{"compound": "RhNiP", "space_group": "P-62m, no. 189", "system": "(10-10) slab, 5.1 Å film", "method": "optB88-vdW", "E_vac − E_F [eV]": 4.96}
{"compound": "LiYCu2P2", "system": "(10-10) film, about 14 Å thick, with Ag for the outermost Cu", "method": "r2SCAN", "E_vac − E_F [eV]": 4.31}
{"compound": "ZrRhPdAl", "space_group": "I-4m2, no. 119", "system": "(100) slab, 8.3 Å film", "method": "r²SCAN+rVV10", "E_vac − E_F [eV]": 4.00}
{"compound": "YZrSe3", "space_group": "P21/m", "system": "(010) surface, 5.7 Å film", "method": "LDA", "E_vac − E_F [eV]": 4.54}
{"compound": "Y2ZrZn3", "space_group": "P-3m1", "system": "(10-10) surface, 4.2 Å film", "method": "AM05", "E_vac − E_F [eV]": 2.20}
{"compound": "LaAuZn2", "space_group": "Cmcm, no. 63", "system": "(001) slab, 6.8 Å film", "method": "BEEF-vdW", "E_vac − E_F [eV]": 4.03}
{"compound": "Hf3Pt2NiAl3", "space_group": "P-62m", "system": "(10-10) surface, 6.1 Å film", "method": "optPBE-vdW", "E_vac − E_F [eV]": 4.20}
{"compound": "MoIr", "system": "(110) thin film, about 10 Å thick ({100} on the underlying cubic axes), with Rh for the outermost Ir", "method": "vdW-DF-cx", "E_vac − E_F [eV]": 4.57}
{"compound": "InGaSeTe", "system": "Sb-for-Se substitution (Sb_Se) in a sheet, 1 in 9", "method": "PBEsol", "remark": "doubtful", "E_vac − E_F [eV]": 5.47}
{"compound": "La2CuSn6", "space_group": "Amm2, no. 38", "system": "(010) slab, 6.7 Å film", "method": "r2SCAN", "E_vac − E_F [eV]": 4.00}
{"compound": "TiCu2", "space_group": "Cmcm, no. 63", "system": "(100) slab, 15.7 Å film", "method": "HSE06", "E_vac − E_F [eV]": 4.88}
{"compound": "Co5CuGa4", "space_group": "P4/mmm, no. 123", "system": "(110) slab, 4.0 Å film", "method": "PBEsol", "E_vac − E_F [eV]": 4.66}
{"compound": "SmScO3", "space_group": "Pnma", "system": "(100) surface, 8.6 Å film", "method": "PBEsol", "E_vac − E_F [eV]": 4.89}
{"compound": "Y4ScS4", "space_group": "I4/m", "system": "(110) surface, 11.9 Å film", "method": "HISS", "E_vac − E_F [eV]": 2.56}
{"compound": "LaPdSn", "space_group": "P-62m, no. 189", "system": "(10-10) slab, 6.6 Å film", "method": "HISS", "E_vac − E_F [eV]": 2.74}
{"compound": "RuPt", "space_group": "P-6m2", "system": "(11-20) surface, 5.5 Å film", "method": "WC", "E_vac − E_F [eV]": 5.05}
{"compound": "Sc2SbSe", "space_group": "Pnma, no. 62", "system": "(001) slab, 20.2 Å film", "method": "LDA", "E_vac − E_F [eV]": 2.59}
{"compound": "YAg2Al", "space_group": "Fm-3m, no. 225", "system": "(110) slab, 7.1 Å film", "method": "LDA", "E_vac − E_F [eV]": 3.57}
{"compound": "NbRuNiAl", "space_group": "I-4m2, no. 119", "system": "(100) slab, 8.0 Å film", "method": "r²SCAN+rVV10", "E_vac − E_F [eV]": 4.44}
{"compound": "In3SbTe2", "space_group": "Immm", "system": "(100) surface, 6.5 Å film", "method": "r²SCAN+SOC", "E_vac − E_F [eV]": 4.37}
{"compound": "Sr3Pt4Ge2", "space_group": "C2/m, no. 12", "system": "(110) slab, 7.9 Å film", "method": "HSE06", "E_vac − E_F [eV]": 3.15}
{"compound": "Zr3N2", "space_group": "Immm, no. 71", "system": "(010) slab, 9.0 Å film", "method": "HSE06", "E_vac − E_F [eV]": 3.06}
{"compound": "La5FeAg2", "space_group": "Pbam, no. 55", "system": "(010) slab, 12.2 Å film", "method": "MS-PBEl", "E_vac − E_F [eV]": 2.86}
{"compound": "ScSb5Se6Te3", "system": "P-for-Te substitution (P_Te) (site 3 of 3) in a sheet, 1 in 9", "method": "PBEsol", "remark": "doubtful", "E_vac − E_F [eV]": 4.93}